{"compound": "H-elimination step cyclo[CCHCH(O)CHCH]* → cyclo[CCCHCH(O)CH]* + H* on an Ir(100) slab", "method": "r²SCAN+rVV10//rev-vdW-DF2", "remark": "the same calculation in rev-vdW-DF2 missed its lab check", "activation energy from the adsorbed reactant [eV]": 0.48}
{"compound": "reaction Ru(cyclo[CH2CHCHCHCHCH])(PhEt)* → Ru(PhEt)* + cyclo[CH2CHCHCHCHCH]* on Ru(0001)", "system": "PhEt: ethylbenzene", "method": "r²SCAN+rVV10//rev-vdW-DF2", "remark": "the same calculation in rev-vdW-DF2 missed its lab check; an adsorbate's ring lies on the surface, and has nearly left its metal; only an estimate, as no saddle converged", "activation energy from the adsorbed reactant [eV]": 0.46}
{"compound": "H-elimination step cyclo[CH(CH3)CH2CH2CH2CH2]* → cyclo[C(CH3)CH2CH2CH2CH2]* + H* on an Rh(100) slab", "method": "optB88-vdW//rev-vdW-DF2", "remark": "the same calculation in rev-vdW-DF2 missed its lab check", "activation energy from the adsorbed reactant [eV]": 0.72, "TS energy vs. gas-phase reactant [eV]": -0.16}
{"compound": "the reaction Mo(CH2CHCH2)Cp(CO)2* → Mo(CH2CHCH)Cp(CO)2* + H* on Mo(110) precovered with 9.1 NH per nm²", "system": "1.75 nm² cell", "method": "optB88-vdW//rev-vdW-DF2", "remark": "the same calculation in rev-vdW-DF2 missed its lab check on clean surfaces' barriers; the layer has a lower arrangement that the search missed; the layer rearranges into a higher form than its reference, and a lower one may exist", "activation energy from the adsorbed reactant [eV]": 1.12, "TS energy vs. gas-phase reactant [eV]": -1.58}
{"compound": "reaction Hf(N(CH3)2)(NH3)(Cp)* → Hf(N(CH3)2)(Cp)* + NH3* on Hf/N-terminated HfN(100)", "method": "RPBE//rev-vdW-DF2", "activation energy from the adsorbed reactant [eV]": 0.20}